First-principles data

formula, case, theory, remark, result
reaction Mo((CH3)3CN)* → Mo(CH3C(CH2)(CH3)N)* + H* on Mo(111), -, RPBE//rev-vdW-DF2, this method puts whole depositions too far uphill, reaction energy with each species adsorbed separately 0.05 eV
reaction Sc(CH3NC(CH3)NCH2)(Me-amd)2* → Sc(Me-amd)2* + CH3NC(CH3)NCH2* on Sc/Si-terminated ScSi(010) (axes c < a < b), "Me-amd: N,N'-dimethylacetamidinate", optB88-vdW//rev-vdW-DF2, this method puts whole depositions too far uphill; the program warned about an electronic state, reaction energy with each species adsorbed separately -0.34 eV
Cl-covered Ru(0001) (1.0 Cl atoms per nm² on the terrace), "etch step *Ru + *Cl → RuCl(g) (the Ru is an adatom, and takes Cl from the terrace), 1.01 nm² supercell", RPBE//r²SCAN+rVV10, not checked against measurements; the open-shell product is less sure, ΔE_rxn including desorption of the products 4.42 eV; product desorption energy from the most stable adsorption geometry found 4.76 eV
amorphous SiO2 with 4.1 OH per nm², "reaction [C7H17NO2Si]H* + Ru(EtCp)2 → [C7H17NO2Si]Ru(EtCp)* + EtCpH (Ru(EtCp)2 = bis(ethylcyclopentadienyl)ruthenium) at a full inhibitor layer of (3-aminopropyl)triethoxysilane (bound by APTES + H* → SiC7H18NO2* + C2H6O; 1.4 per nm²), less one molecule per cell,, 1.45 nm² cell", r²SCAN+rVV10, not checked against measurements; one patch of a glass that a learned potential made; other bonds change too; the slab has a lower form, ΔE_rxn (separated reactants → adsorbed products) 0.53 eV
the reaction Mo(CH3NCH2)(N(CH3)2)3* → Mo(N(CH3)2)3* + CH3NCH2* on Mo/N-terminated β-Mo2N(001), -, optB88-vdW//rev-vdW-DF2, this method puts whole depositions too far uphill, reaction energy with each species adsorbed separately -1.59 eV
dissociation of adsorbed PH3 into PH2* and H* on Si-terminated Mo3Si(110), -, optB88-vdW//rev-vdW-DF2, not checked against measurements, reaction energy with each species adsorbed separately 0.27 eV
decomposition step of surface-bound cyclic C(CHCH2)CHCHCHCH to cyclic C(CHCH)CHCHCHCH plus adsorbed H on Rh(211), -, RPBE//rev-vdW-DF2, not checked against measurements, reaction energy with each species adsorbed separately 0.54 eV
a-InGaZnO4 slab with 6.9 surface OH per nm², "reaction [C4H9S]* + Hf(NMe2)4 → NMe2* + [C4H9S]Hf(NMe2)3 (Hf(NMe2)4 = tetrakis(dimethylamido)hafnium) at a full inhibitor layer of butanethiol (bound by BuSH + OH* → C4H9S* + H2O; 5.2 per nm²), less one molecule per cell,, surface cell area 1.16 nm²", rev-vdW-DF2//r²SCAN+rVV10, not checked against measurements; one patch of a glass that a learned potential made; the slab has a lower form, "ΔE_rxn (separated reactants → adsorbed products) 0.29 eV; ΔE, separated reactants → separated products 0.92 eV"
"fragmentation of adsorbed SiH3OCH(CH3)2 into CH3CH(CH3)O and SiH3 adspecies on Si-terminated TiSi2(111), Strukturbericht C54", -, RPBE//rev-vdW-DF2, not checked against measurements, reaction energy with each species adsorbed separately -0.05 eV
reaction Ir(hfac)(CO)2* → Ir(CF3C(O)CC(CF3)O)(CO)2* + H* on Ir(111), hfac: hexafluoroacetylacetonate, optB88-vdW//rev-vdW-DF2, this method puts whole depositions too far uphill, reaction energy with each species adsorbed separately 0.01 eV
hexagonal MoSi2(10-11) surface reaction H2O(ad) + I(ad) → HI(ad) + OH(ad) (Si termination), -, rev-vdW-DF2, not checked against measurements; the surface itself rearranges, reaction energy with each species adsorbed separately 0.50 eV
the reaction Co(iPr-amd)* → Co(CH3CH(CH2)NC(CH3)NCH(CH3)CH3)* + H* on Co(0001), "iPr-amd: N,N'-diisopropylacetamidinate", optB88-vdW//rev-vdW-DF2, this method puts whole depositions too far uphill, reaction energy with each species adsorbed separately 0.04 eV
"AlH(CH3)Cl(a) → AlHCl(a) + CH3(a), IrAl(110), Al/Ir termination", -, r²SCAN+rVV10//rev-vdW-DF2, this method puts whole depositions too far uphill; a bond is so stretched that an adsorbate may be little more than its pieces, reaction energy with each species adsorbed separately 0.01 eV
*AlH3Cl + *RuCl3 → *RuHCl3 + *AlH2Cl on Al-terminated RuAl(100), -, optB88-vdW//rev-vdW-DF2, this method puts whole depositions too far uphill; a bond is so stretched that an adsorbate may be little more than its pieces, reaction energy with each species adsorbed separately -0.21 eV
otherwise H-covered 4H-SiC(0001), "reaction BH3(g) → BH2* + H* (dissociative adsorption) at two neighbouring top atoms (bare Si and bare Si), 0.98 nm² cell", rev-vdW-DF2//r²SCAN+rVV10, not checked against measurements; its electronic state is in doubt, product energy referenced to the separated reactants -2.88 eV
hydrogenated amorphous silicon carbonitride (SiCN:H) with 39% H (modelled as Si36N22C28H54), "reaction Si-H + CH3OH → Si-OCH3 + H2 of one molecule with one Si-H bond, mean over 3 typical bonds", r²SCAN+rVV10, this method missed its lab check on reaction energies; the glass is a bond-switching model, "energy of reaction (referenced to the free gas and pristine glass, with the byproduct desorbed to the gas phase, negative when favorable) -1.06 eV"
the reaction TaH2(Cp)* → TaH(Cp)* + H* on N-terminated ε-TaN(10-11), -, r²SCAN+rVV10//rev-vdW-DF2, this method puts whole depositions too far uphill, reaction energy with each species adsorbed separately -0.01 eV
the reaction Ti(N(CH3)2)2* → Ti(N(CH3)2)* + N(CH3)2* on Al-terminated Al3Ti(110), -, r²SCAN+rVV10//rev-vdW-DF2, this method puts whole depositions too far uphill; may include the slab's own magnetism; the program warned about an electronic state, reaction energy with each species adsorbed separately 0.58 eV
"β-Si3N4(0001) surface with OH and NH densities of 6.0 and 6.0 nm⁻², respectively", "reaction O-H* + HfCp2Me2 → O-Hf(C5H5)Me2* + CpH (HfCp2Me2 = bis(cyclopentadienyl)dimethylhafnium), surface cell area 1.50 nm²", optB88-vdW//r²SCAN+rVV10, not checked against measurements; the slab has a lower form, "ΔE_rxn (separated reactants → adsorbed products) -1.00 eV; ΔE, separated reactants → separated products -0.58 eV; reaction energy for desorption of the gaseous product 0.42 eV"
the reaction SiH2N(C(CH3)(NCH(CH3)2))(CH(CH3)2)* → SiHN(C(CH3)(NCH(CH3)2))(CH(CH3)2)* + H* on Ni/Si-terminated NiSi(111), -, r²SCAN+rVV10//rev-vdW-DF2, not checked against measurements; the surface itself rearranges, reaction energy with each species adsorbed separately -0.83 eV
dissociation of adsorbed SiH2 into SiH* and H* on Si-terminated NiSi2(111), -, r²SCAN+rVV10//rev-vdW-DF2, not checked against measurements, reaction energy with each species adsorbed separately -0.14 eV
the reaction CH3C(N)NH2* → CH3C(N)NH* + H* on Al/Co-terminated CoAl(110), -, RPBE//rev-vdW-DF2, not checked against measurements, reaction energy with each species adsorbed separately -0.22 eV
dissociation of adsorbed CF3C(O)CC(O)CF2O into adsorbed CF2C(O)CC(CF3)O and O on Cu(111), -, RPBE//rev-vdW-DF2, not checked against measurements, reaction energy with each species adsorbed separately 1.24 eV
"CH3C(C)CH(a) → CH3CC(a) + CH(a), Al3Sc(111), Al/Sc termination", -, rev-vdW-DF2, not checked against measurements, reaction energy with each species adsorbed separately 0.69 eV